An O atom (neighbours Ga at 1.82 Å (which has 4 O), Ga at 1.87 Å (4 O), Ga at 2.00 Å (4 O); 2.47 Å from the defect) at an O vacancy holding one H (charge -1; as H on metal; the missing O was bonded to 1 In, 2 Ga and 1 Zn; nearest metals In at 1.6 Å, Ga at 2.0 Å, Ga at 2.1 Å, Zn at 2.7 Å and Ga at 3.5 Å) in amorphous phase of In-Ga-Zn-O with 2:3:1 cation stoichiometry was studied in HSE06 on r²SCAN geometries (remark: such values missed their lab check; a learned potential made the glass; it may ionize in a larger cell; metals trap two of the electrons, and in HSE06 such forms are almost never as stable as charge +1), where its NQCC C_Q for ¹⁷O equals 6.10 MHz and its electric field gradient asymmetry parameter equals 0.75.

An O atom (bonded to 1 In, 1 Ga and 2 Zn; 2.40 Å from the defect) at an O vacancy holding one H (charge -1; as H on metal; the missing O was bonded to 1 In, 1 Ga and 1 Zn; nearest metals Ga at 1.5 Å, In at 1.9 Å, Zn at 2.4 Å, Ga at 3.4 Å and Ga at 3.6 Å) in amorphous In-Ga-Zn oxide (In:Ga:Zn = 2:1:1) was studied in r2SCAN meta-GGA (remark: such values missed their lab check; a learned potential made the glass; it may ionize in a larger cell; metals trap two of the electrons, and in HSE06 such forms are almost never as stable as charge +1), where its NQCC C_Q for ¹⁷O equals 3.80 MHz and its electric field gradient asymmetry parameter equals 0.12.

An O atom (bonded to 4 In; 2.70 Å from the defect) at interstitial H (charge +1; as a hydroxyl; nearest metals In at 2.6 Å, In at 2.6 Å, In at 2.6 Å, In at 2.7 Å and In at 2.8 Å) in amorphous In2O3 was studied in LAK on r²SCAN geometries (remark: such values missed their lab check; a learned potential made the glass), where its NQCC C_Q for ¹⁷O equals -3.33 MHz.

An O atom (bonded to 4 Zn; 3.86 Å from the defect) at an O vacancy (charge 0; the missing O was bonded to 1 Ga and 3 Zn; nearest metals Zn at 1.5 Å, Zn at 1.6 Å, Zn at 1.6 Å, Ga at 2.6 Å and Zn at 3.2 Å) in amorphous oxide of Ga and Zn in the atomic ratio 1:5 was studied in LAK on r²SCAN geometries (remark: such values missed their lab check; a learned potential made the glass), where its NQCC C_Q for ¹⁷O equals 3.38 MHz.

Within HSE06 on r²SCAN geometries, an O atom (bonded to 3 Ga; to 1 In and 2 Ga without the defect; 3.26 Å from the defect) at an O vacancy holding one H (charge -1; as H on metal; the missing O was bonded to 1 In, 1 Ga and 1 Zn; nearest metals Ga at 1.7 Å, In at 2.0 Å, Zn at 2.2 Å, Ga at 3.2 Å and Ga at 3.7 Å) in amorphous phase of In-Ga-Zn-O with 1:4:1 cation stoichiometry (remark: such values missed their lab check; a learned potential made the glass; metals trap two of the electrons, and in HSE06 such forms are almost never as stable as charge +1) is found to have a NQCC C_Q for ¹⁷O of 6.47 MHz.

An O atom (bonded to 2 In and 2 Zn; 3.58 Å from the defect) at an O vacancy holding two H (charge 0; as two H on metals; the missing O was bonded to 1 In and 3 Zn; nearest metals Zn at 1.8 Å, In at 1.8 Å, Zn at 2.2 Å, Zn at 2.7 Å and In at 3.2 Å) in amorphous In-Zn oxide (In:Zn = 1:2) was studied in HSE06 on r²SCAN geometries (remark: such values missed their lab check; a learned potential made the glass), where its NQCC C_Q for ¹⁷O equals -3.33 MHz.

An O atom (of a hydroxyl; neighbours In at 2.13 Å (which has 6 O), In at 2.24 Å (6 O); H at 0.975 Å; 0.98 Å from the defect) at interstitial H (charge +1; as a hydroxyl; nearest metals In at 2.6 Å, In at 2.6 Å, In at 2.8 Å, Zn at 2.9 Å and Zn at 3.1 Å) in amorphous In-Zn oxide (In:Zn = 1:1) was studied in HSE06 on r²SCAN geometries (remark: such values missed their lab check; a learned potential made the glass), where its NQCC C_Q for ¹⁷O equals -5.80 MHz and its electric field gradient asymmetry parameter equals 0.70.

An O atom (bonded to 2 In and 2 Ga; 3.42 Å from the defect) at interstitial H (charge -1; as a hydroxyl; nearest metals Ga at 2.3 Å, Ga at 2.5 Å, In at 2.5 Å, Ga at 2.9 Å and In at 3.0 Å) in amorphous oxide of In and Ga in the atomic ratio 1:2 was studied in LAK on r²SCAN geometries (remark: such values missed their lab check; a learned potential made the glass; metals trap two of the electrons, and in HSE06 such forms are almost never as stable as charge +1; includes a lasting rearrangement of the glass), where its NQCC C_Q for ¹⁷O equals 1.56 MHz.

Within HSE06 on r²SCAN geometries, an O atom (bonded to 1 In and 2 Ga; 2.90 Å from the defect) at an O vacancy holding one H (charge -1; as H on metal; the missing O was bonded to 1 In and 2 Ga; nearest metals Ga at 1.8 Å, Ga at 2.0 Å, In at 2.4 Å, Ga at 2.8 Å and In at 3.1 Å) in amorphous oxide of In and Ga in the atomic ratio 2:1 (remark: such values missed their lab check; a learned potential made the glass; it may ionize in a larger cell; metals trap two of the electrons, and in HSE06 such forms are almost never as stable as charge +1) is found to have a NQCC C_Q for ¹⁷O of 5.31 MHz.

Within r2SCAN meta-GGA, an O atom (bonded to 1 In and 3 Zn; 3.12 Å from the defect) at interstitial H (charge -1; as H on metal; nearest metals Zn at 1.6 Å, In at 1.9 Å, Zn at 2.4 Å, Zn at 3.1 Å and Zn at 3.4 Å) in amorphous oxide of In and Zn in the atomic ratio 1:3 (remark: such values missed their lab check; a learned potential made the glass; usually not the lowest form at this charge) is found to have a NQCC C_Q for ¹⁷O of -3.78 MHz and an electric field gradient asymmetry parameter of 0.55.

An O atom (bonded to 1 In and 3 Zn at 1.95 to 2.18 Å) in amorphous oxide of In and Zn in the atomic ratio 2:1 (defect-free, quenched sample 4) was studied in HSE06 on r²SCAN geometries (remark: such values missed their lab check; a learned potential made the glass), where its NQCC C_Q for ¹⁷O equals 3.02 MHz.

An O atom (bonded to 3 Ga; 3.97 Å from the defect) at an O vacancy (charge 0; the missing O was bonded to 2 Ga and 2 Zn; nearest metals Zn at 1.6 Å, Zn at 1.6 Å, Ga at 1.9 Å, Ga at 2.5 Å and Ga at 3.5 Å) in amorphous Ga-Zn oxide (Ga:Zn = 2:1) was studied in r2SCAN meta-GGA (remark: such values missed their lab check; a learned potential made the glass), where its NQCC C_Q for ¹⁷O equals 5.29 MHz and its electric field gradient asymmetry parameter equals 0.41.

An O atom (bonded to 3 Ga; 2.21 Å from the defect) at an O vacancy holding two H (charge +2; as one H on metal and a hydroxyl; the missing O was bonded to 3 Ga; nearest metals Ga at 1.8 Å, Ga at 1.9 Å, Ga at 2.3 Å, Ga at 3.0 Å and Ga at 3.7 Å) in amorphous Ga2O3 was studied in HSE06 on r²SCAN geometries (remark: such values missed their lab check; a learned potential made the glass; the sign means little, as η is near 1), where its NQCC C_Q for ¹⁷O equals -4.74 MHz.

An O atom (bonded to 1 Ga and 2 Zn; 2.98 Å from the defect) at interstitial H (charge -1; as H on metal; nearest metals Zn at 1.7 Å, Zn at 1.7 Å, Zn at 2.8 Å, Zn at 3.1 Å and Ga at 3.2 Å) in amorphous Ga-Zn oxide (Ga:Zn = 1:1) was studied in LAK on r²SCAN geometries (remark: such values missed their lab check; a learned potential made the glass; usually not the lowest form at this charge; the sign means little, as η is near 1), where its NQCC C_Q for ¹⁷O equals 4.10 MHz.

Within r2SCAN meta-GGA, an O atom (bonded to 1 In, 1 Ga and 2 Zn; 3.35 Å from the defect) at interstitial H (charge -1; as H on metal; nearest metals Zn at 1.8 Å, In at 1.8 Å, Zn at 3.2 Å, Ga at 3.4 Å and Ga at 3.7 Å) in amorphous phase of In-Ga-Zn-O with 4:1:1 cation stoichiometry (remark: such values missed their lab check; a learned potential made the glass; usually not the lowest form at this charge; includes a lasting rearrangement of the glass) is found to have a NQCC C_Q for ¹⁷O of -3.68 MHz and an electric field gradient asymmetry parameter of 0.81.

Within HSE06 on r²SCAN geometries, an O atom (bonded to 2 In and 2 Ga at 1.91 to 2.20 Å) in amorphous oxide of In and Ga in the atomic ratio 1:1 (defect-free, quenched sample 6) (remark: such values missed their lab check; a learned potential made the glass) is found to have a NQCC C_Q for ¹⁷O of 2.39 MHz.

An O atom (bonded to 3 In; 3.56 Å from the defect) at an O vacancy (charge +2; the missing O was bonded to 1 In, 1 Ga and 2 Zn; nearest metals Ga at 2.5 Å, In at 2.6 Å, Zn at 2.6 Å, Zn at 3.4 Å and Ga at 3.5 Å) in amorphous phase of In-Ga-Zn-O with 1:2:1 cation stoichiometry was studied in LAK on r²SCAN geometries (remark: such values missed their lab check; a learned potential made the glass), where its NQCC C_Q for ¹⁷O equals 3.42 MHz.

Within LAK on r²SCAN geometries, an O atom (bonded to 1 In, 1 Ga and 2 Zn; 2.86 Å from the defect) at interstitial H (charge -1; as H on metal; nearest metals In at 1.8 Å, Ga at 1.9 Å, Zn at 2.5 Å, Zn at 3.2 Å and In at 3.3 Å) in amorphous phase of In-Ga-Zn-O with 2:1:3 cation stoichiometry (remark: such values missed their lab check; a learned potential made the glass; usually not the lowest form at this charge; includes a lasting rearrangement of the glass) is found to have a NQCC C_Q for ¹⁷O of -2.32 MHz.

An O atom (bonded to 3 Ga; 3.42 Å from the defect) at an O vacancy holding one H (charge -1; as H on metal; the missing O was bonded to 3 Ga; nearest metals Ga at 1.8 Å, Ga at 1.8 Å, Ga at 1.9 Å, Zn at 3.6 Å and Ga at 3.6 Å) in amorphous Ga-Zn oxide (Ga:Zn = 5:1) was studied in r2SCAN meta-GGA (remark: such values missed their lab check; a learned potential made the glass; metals trap two of the electrons), where its NQCC C_Q for ¹⁷O equals 5.81 MHz and its electric field gradient asymmetry parameter equals 0.20.

An O atom (bonded to 2 In and 2 Zn; 2.93 Å from the defect) at interstitial H (charge +1; as a hydroxyl; nearest metals Zn at 2.4 Å, In at 2.5 Å, Zn at 2.5 Å, In at 2.6 Å and Zn at 2.7 Å) in amorphous phase of In-Ga-Zn-O with 1:1:4 cation stoichiometry was studied in LAK on r²SCAN geometries (remark: such values missed their lab check; a learned potential made the glass; includes a lasting rearrangement of the glass), where its NQCC C_Q for ¹⁷O equals -2.74 MHz.

Within HSE06 on r²SCAN geometries, an O atom (bonded to 2 Ga and 2 Zn; 3.35 Å from the defect) at interstitial H (charge +1; as a hydroxyl; nearest metals Zn at 2.4 Å, Zn at 2.4 Å, Zn at 2.6 Å, Ga at 2.8 Å and Zn at 2.8 Å) in amorphous phase of In-Ga-Zn-O with 1:3:6 cation stoichiometry (remark: such values missed their lab check; a learned potential made the glass; includes a lasting rearrangement of the glass) is found to have a NQCC C_Q for ¹⁷O of 2.80 MHz.

Within r2SCAN meta-GGA, an O atom (bonded to 1 In and 2 Ga; 3.90 Å from the defect) at an O vacancy with one H 4.1 Å away (charge +1; as H on metal; the missing O was bonded to 3 Ga; the metals nearest to the vacant site are Ga at 2.2 Å, Ga at 2.6 Å, Ga at 2.9 Å, Ga at 3.1 Å and Ga at 3.1 Å) in amorphous oxide of In and Ga in the atomic ratio 1:5 (remark: such values missed their lab check; a learned potential made the glass) is found to have a NQCC C_Q for ¹⁷O of 6.35 MHz and an electric field gradient asymmetry parameter of 0.26.

Within HSE06 on r²SCAN geometries, an O atom (bonded to 2 In, 1 Ga and 1 Zn; 2.76 Å from the defect) at an O vacancy (charge +2; the missing O was bonded to 1 In, 1 Ga and 1 Zn; nearest metals Ga at 2.2 Å, In at 2.5 Å, Zn at 2.6 Å, In at 3.1 Å and Ga at 3.5 Å) in amorphous phase of In-Ga-Zn-O with 3:2:1 cation stoichiometry (remark: such values missed their lab check; a learned potential made the glass) is found to have a NQCC C_Q for ¹⁷O of 2.01 MHz.

Within HSE06 on r²SCAN geometries, an O atom (bonded to 1 In and 3 Zn at 1.96 to 2.16 Å) in amorphous phase of In-Ga-Zn-O with 2:1:2 cation stoichiometry (defect-free, quenched sample 6) (remark: such values missed their lab check; a learned potential made the glass) is found to have a NQCC C_Q for ¹⁷O of 3.39 MHz.

An O atom (bonded to 3 In and 1 Zn; 3.27 Å from the defect) at interstitial H (charge -1; as a hydroxyl; nearest metals In at 2.6 Å, Zn at 2.8 Å, In at 2.8 Å, In at 2.9 Å and In at 3.0 Å) in amorphous phase of In-Ga-Zn-O with 3:1:1 cation stoichiometry was studied in HSE06 on r²SCAN geometries (remark: such values missed their lab check; a learned potential made the glass; it may ionize in a larger cell; metals trap two of the electrons, and in HSE06 such forms are almost never as stable as charge +1; includes a lasting rearrangement of the glass), where its NQCC C_Q for ¹⁷O equals -2.11 MHz.

An O atom (bonded to 4 In at 2.15 to 2.23 Å) in amorphous oxide of In and Zn in the atomic ratio 5:1 (defect-free, quenched sample 3) was studied in r2SCAN meta-GGA (remark: such values missed their lab check; a learned potential made the glass), where its NQCC C_Q for ¹⁷O equals -2.76 MHz and its electric field gradient asymmetry parameter equals 0.27.

An O atom (bonded to 1 In, 1 Ga and 1 Zn; 2.51 Å from the defect) at an O vacancy (charge +2; the missing O was bonded to 1 In, 1 Ga and 1 Zn; nearest metals Zn at 1.9 Å, In at 2.2 Å, Zn at 2.5 Å, Ga at 3.1 Å and Zn at 3.4 Å) in InGaZnO4 quenched into the amorphous state at 270 K ps⁻¹ was studied in HSE06 on r²SCAN geometries (remark: such values missed their lab check; a learned potential made the glass; includes a lasting rearrangement of the glass), where its NQCC C_Q for ¹⁷O equals 5.61 MHz.

An O atom (bonded to 2 In and 1 Ga; 3.32 Å from the defect) at an O vacancy with one H 3.6 Å away (charge -1; as H on metal; the missing O was bonded to 3 In and 1 Ga; the metals nearest to the vacant site are Ga at 1.3 Å, In at 1.7 Å, In at 2.6 Å, In at 2.6 Å and In at 3.7 Å) in amorphous oxide of In and Ga in the atomic ratio 3:1 was studied in LAK on r²SCAN geometries (remark: such values missed their lab check; a learned potential made the glass; metals trap two of the electrons, and in HSE06 such forms are almost never as stable as charge +1), where its NQCC C_Q for ¹⁷O equals 4.24 MHz.

An O atom (bonded to 2 In and 2 Zn at 1.94 to 2.15 Å) in amorphous phase of In-Ga-Zn-O with 5:1:6 cation stoichiometry (defect-free, quenched sample 6) was studied in HSE06 on r²SCAN geometries (remark: such values missed their lab check; a learned potential made the glass), where its NQCC C_Q for ¹⁷O equals -3.46 MHz.

Within LAK on r²SCAN geometries, an O atom (bonded to 1 Ga and 3 Zn; 2.62 Å from the defect) at interstitial H (charge +1; as a hydroxyl; nearest metals Zn at 2.4 Å, Ga at 2.4 Å, In at 2.4 Å, In at 2.5 Å and Zn at 2.6 Å) in amorphous phase of In-Ga-Zn-O with 5:1:3 cation stoichiometry (remark: such values missed their lab check; a learned potential made the glass; the sign means little, as η is near 1) is found to have a NQCC C_Q for ¹⁷O of 2.69 MHz.

An O atom (bonded to 4 In; 3.59 Å from the defect) at an O vacancy (charge +2; the missing O was bonded to 2 In and 1 Ga; nearest metals Ga at 1.3 Å, In at 2.4 Å, In at 2.5 Å, Zn at 2.9 Å and In at 3.3 Å) in amorphous phase of In-Ga-Zn-O with 10:1:1 cation stoichiometry was studied in r2SCAN meta-GGA (remark: such values missed their lab check; a learned potential made the glass; includes a lasting rearrangement of the glass; the sign means little, as η is near 1), where its NQCC C_Q for ¹⁷O equals -1.05 MHz and its electric field gradient asymmetry parameter equals 0.96.

An O atom (bonded to 1 In, 1 Ga and 2 Zn at 1.83 to 2.36 Å) in amorphous In-Ga-Zn oxide (In:Ga:Zn = 1:1:2) (defect-free, quenched sample 8) was studied in r2SCAN meta-GGA (remark: such values missed their lab check; a learned potential made the glass), where its NQCC C_Q for ¹⁷O equals -1.94 MHz and its electric field gradient asymmetry parameter equals 0.84.